With r2SCAN ΔSCF on r2SCAN+rVV10 geometries, we obtain for an F atom (in F3S; bonded to S; one of 3 alike) of reacted SF6 (split into F3S (on Ir) and 3 × F (on Ir)) on clean Ir(111) surface (coverage 0.98 per nm²) (remark: its lab check passed, but had no case like this; other products may be lower) a F 1s core-electron binding energy (CEBE) from E_F on a scale anchored to one measured line of 686.55 eV.
Calculations on an F atom (bonded to Ti, and to Ru of the surface) of intact adsorbed TiF4 on bare RuAl(110) (coverage 1.00 per nm²) with r2SCAN ΔSCF on r2SCAN+rVV10 geometries (remark: its lab check passed, but had no case like this) yield a F 1s core-electron binding energy (CEBE) from E_F on a scale anchored to one measured line of 683.96 eV.